{"formula": "bare β-Si3N4(10-10)", "case": "recoil ejection of Si from the surface, kick along the outward normal to the Si atom, which has 4 Si-N bonds to the surface and lies 0.55 Å below the highest atom, 1.32 nm² cell at 0 K", "xc": "RPBE on r²SCAN geometries", "remark": "not checked against measurements", "energy to remove a neutral Si atom to infinity without relaxation [eV]": 12.20}
{"formula": "Si(111), with one H on each top Si atom", "case": "recoil ejection of SiH from the surface, kick 50° from the outward normal at a random open azimuth to the group SiH as a whole, which has 3 Si-Si bonds to the surface and whose Si lies 1.50 Å below the highest atom, 1.15 nm² cell at 0 K", "xc": "PBEsol on r²SCAN geometries", "remark": "the same calculation in r2SCAN missed its lab check on differences between elements' cohesive energies", "ΔE for removal of neutral SiH to infinity (all atoms frozen) [eV]": 6.85}
{"formula": "dimerized Si₀.₅Ge₀.₅(100) (2×1) precovered with one H per dimer atom and loaded with an additional 0.8 HCl per nm²", "case": "recoil ejection of H from the surface, kick along the outward normal to the H atom, which has 1 H-Ge bond to the surface and lies 0.41 Å below the highest atom, 1.22 nm² cell at 0 K", "xc": "r2SCAN", "remark": "not checked against measurements", "energy to remove a neutral H atom to infinity without relaxation [eV]": 3.18}
{"formula": "single layer of MoS₂, modified by S→Cl substitution at 1.4 per nm²", "case": "recoil ejection of MoCl from the surface, kick along the outward normal to the group MoCl as a whole with ligands that it shared with its neighbours, which has 5 Mo-S and 2 Cl-Mo bonds to the surface and whose Mo lies 1.77 Å below the highest atom, 1.40 nm² cell at 0 K", "xc": "HSE06 on r²SCAN geometries", "remark": "not checked against measurements", "ΔE for removal of neutral MoCl to infinity (all atoms frozen) [eV]": 10.62}
{"formula": "rearranged form of bare monoclinic HfO2(001), then modified (O replaced by 2 F: 8.5 per nm²)", "case": "recoil ejection of HfF from the surface, kick along the outward normal to the group HfF as a whole, which has 1 Hf-O and 5 Hf-F bonds to the surface and whose Hf lies 1.57 Å below the highest atom, 1.06 nm² cell at 0 K", "xc": "r²SCAN+rVV10 on r²SCAN geometries", "remark": "not checked against measurements", "ΔE for removal of neutral HfF to infinity (all atoms frozen) [eV]": 21.83}
{"formula": "fluorinated anatase TiO2(101), with 5.2 terminal F and 5.2 bridging F per nm²", "case": "recoil ejection of O from the surface, kick along the outward normal to the O atom, which has 3 O-Ti bonds to the surface and lies 1.99 Å below the highest atom, 1.16 nm² cell at 0 K", "xc": "PBEsol on r²SCAN geometries", "remark": "not checked against measurements", "energy to remove a neutral O atom to infinity without relaxation [eV]": 8.89}
{"formula": "reconstructed amorphous SiO₂ surface with free OH, with 5.5 HF/nm² added", "case": "recoil ejection of HF from the surface, kick along the outward normal to the group HF as a whole, which has no covalent bonds to the surface and whose F lies 2.78 Å below the highest atom, 1.45 nm² cell at 0 K", "xc": "HSE06 on r²SCAN geometries", "remark": "not checked against measurements; a learned potential made the glass", "ΔE for removal of neutral HF to infinity (all atoms frozen) [eV]": 0.56}
{"formula": "F/Mo(110) at a coverage of 3.6 atoms/nm²", "case": "recoil ejection of F from the surface, kick along the outward normal to the F atom, which has 3 F-Mo bonds to the surface and is outermost, 0.84 nm² cell at 0 K", "xc": "PBEsol on r²SCAN geometries", "remark": "the same calculation in r2SCAN missed its lab check on differences between elements' cohesive energies", "energy to remove a neutral F atom to infinity without relaxation [eV]": 5.70}
{"formula": "S/Cu(111) at a coverage of 6.1 atoms/nm²", "case": "recoil ejection of S from the surface, kick along the outward normal to the S atom, which has 3 S-Cu bonds to the surface and is outermost, 0.66 nm² cell at 0 K", "xc": "r2SCAN", "remark": "this method missed its lab check on differences between elements' cohesive energies", "energy to remove a neutral S atom to infinity without relaxation [eV]": 4.32}
{"formula": "Cl/W(110) at a coverage of 10.6 atoms/nm²", "case": "recoil ejection of WCl from the surface, kick along the outward normal to the group WCl as a whole, which has 10 W-W bonds to the surface and whose W lies 2.38 Å below the highest atom, 0.85 nm² cell at 0 K", "xc": "RPBE on r²SCAN geometries", "remark": "the same calculation in r2SCAN missed its lab check on differences between elements' cohesive energies", "ΔE for removal of neutral WCl to infinity (all atoms frozen) [eV]": 7.37}
{"formula": "initially bare Ge(100), with buckled dimers (p(2×2)), then modified (added Cl: 3.1 per nm²)", "case": "recoil ejection of Cl from the surface, kick along the outward normal to the Cl atom, which has 1 Cl-Ge bond to the surface and is outermost, 1.28 nm² cell at 0 K", "xc": "r²SCAN+rVV10 on r²SCAN geometries", "remark": "the same calculation in r2SCAN missed its lab check on differences between elements' cohesive energies", "energy to remove a neutral Cl atom to infinity without relaxation [eV]": 3.67}
{"formula": "GaN(0001), with H on three in four of the top Ga atoms", "case": "recoil ejection of GaH from the surface, kick along the outward normal to the group GaH as a whole, which has 3 Ga-N bonds to the surface and whose Ga lies 1.55 Å below the highest atom, 1.05 nm² cell at 0 K", "xc": "r2SCAN", "remark": "not checked against measurements", "ΔE for removal of neutral GaH to infinity (all atoms frozen) [eV]": 7.67}
{"formula": "TiN(100), initially bare, with N swapped for 3 Cl at 2.8 nm⁻²", "case": "recoil ejection of TiCl from the surface, kick along the outward normal to the group TiCl as a whole with ligands that it shared with its neighbours, which has 1 Ti-N, 3 Ti-Cl and 1 Cl-Ti bonds to the surface and whose Ti lies 0.48 Å below the highest atom, 0.71 nm² cell at 0 K", "xc": "PBEsol on r²SCAN geometries", "remark": "not checked against measurements", "ΔE for removal of neutral TiCl to infinity (all atoms frozen) [eV]": 8.91}
{"formula": "F/Al(111) at a coverage of 4.8 atoms/nm²", "case": "recoil ejection of AlF from the surface, kick along the outward normal to the group AlF as a whole with ligands that it shared with its neighbours, which has 8 Al-Al and 1 F-Al bonds to the surface and whose Al lies 4.36 Å below the highest atom, 0.83 nm² cell at 0 K", "xc": "r2SCAN", "remark": "this method missed its lab check on differences between elements' cohesive energies", "ΔE for removal of neutral AlF to infinity (all atoms frozen) [eV]": 5.10}
{"formula": "MgO(100), initially bare, with O swapped for 2 F at 2.8 nm⁻²", "case": "recoil ejection of Mg from the surface, kick along the outward normal to the Mg atom, which has 4 Mg-F bonds to the surface and is outermost, 1.41 nm² cell at 0 K", "xc": "r²SCAN+rVV10 on r²SCAN geometries", "remark": "not checked against measurements", "energy to remove a neutral Mg atom to infinity without relaxation [eV]": 14.15}
{"formula": "initially clean a-InGaZnO₄ carrying 3.4 HF per square nanometre", "case": "recoil ejection of F from the surface, kick along the outward normal to the F atom, which has 1 F-In bond to the surface and lies 0.90 Å below the highest atom, 1.16 nm² cell at 0 K", "xc": "r2SCAN", "remark": "not checked against measurements; a learned potential made the glass", "energy to remove a neutral F atom to infinity without relaxation [eV]": 5.29}
{"formula": "clean (111) surface of nickel", "case": "recoil ejection of Ni from the surface, kick along the outward normal to the Ni atom, which has 9 Ni-Ni bonds to the surface and is outermost, 0.62 nm² cell at 0 K", "xc": "r²SCAN+rVV10 on r²SCAN geometries", "remark": "the same calculation in r2SCAN missed its lab check on differences between elements' cohesive energies", "energy to remove a neutral Ni atom to infinity without relaxation [eV]": 6.18}
{"formula": "O/Ru(0001) at a coverage of 15.9 atoms/nm²", "case": "recoil ejection of O from the surface, kick along the outward normal to the O atom, which has 3 O-Ru bonds to the surface and is outermost, 0.76 nm² cell at 0 K", "xc": "r²SCAN+rVV10 on r²SCAN geometries", "remark": "the same calculation in r2SCAN missed its lab check on differences between elements' cohesive energies", "energy to remove a neutral O atom to infinity without relaxation [eV]": 4.75}